Simulation summary

hcp terbium metal (P6₃/mmc) by HSE06+D3 -> length of lattice vector a 3.562 Å, length of lattice vector c 5.685 Å; vs experimental value: a = 3.6 Å (hexagonal)
8H hexagonal perovskite Ba₄LiO₁₂Ta₃ by B3LYP -> low-frequency dielectric constant 47.5; vs experimental value: Ba4LiO12Ta3 (8H): static permittivity 28 (polycrystal, 298 K)